First-principles data

Σ21 (111) twist grain boundary in diamond-cubic Ge; DFT (r2SCAN); nearest-neighbor Ge-Ge distance: 2.38 Å